{"compound": "amorphous InGaZnO4 of low density (4.75 g/cm³)", "system": "O atom (bonded to 2 In and 1 Zn; 3.00 Å from the defect) at interstitial H (charge -1; as H on metal; nearest metals Zn at 1.7 Å, In at 1.8 Å, Zn at 2.9 Å, In at 3.2 Å and Ga at 3.3 Å)", "method": "LAK on r2SCAN geometries", "remark": "such values missed their lab check; a learned potential made the glass; usually not the lowest form at this charge", "¹⁷O quadrupolar coupling constant C_Q [MHz]": -3.53}